Within HSE, Ba2IrO4 (space group I4/mmm) (with the lattice vectors of Sr2IrO4) is found to have an elastic Debye temperature of 301.6 K.

Ca2Se3 (space group P-1) was studied in r²SCAN, where its elastic Debye temperature equals 250.5 K.

Within PET-OMAD-S (machine-learned potential), WTiSi2C4 (space group P3m1) (P3m1 order with 30% unlike pairs) is found to have an elastic Debye temperature of 524.0 K.

Within r²SCAN, TaNbIr10 (space group C2/m) is found to have an elastic Debye temperature of 433.1 K.